Computed values

compound; space group; system; functional; calculated electronic band gap [eV]
ordered InAs0.25Sb0.75; Amm2, No. 38; -; DFT-r2SCAN; 0.00
W2AlTlO8; P-3m1, No. 164; -; PBEsol0; 6.99
WTiCSi; R3m, No. 160; (0001) in-plane biaxial strain of +1.2%; rSCAN; 0.00
C16H12N8S2; P-1; -; r²SCAN+D3(BJ)-ATM; 2.11
SnCdAsP; P1, No. 1; -; DFT-PBEsol; 0.00
GaCd2LiTe4; I-42m, No. 121; in the LiCd2InTe4 lattice; DFT-r2SCAN; 1.53
Ni8As2P; C2/m, No. 12; (001) biaxial strain, ε∥ = +1.6%, ε⊥ = 0; DFT-HSE06; 0.00
In2Ga2La2O; I4/mmm, No. 139; -; HSEsol; 0.00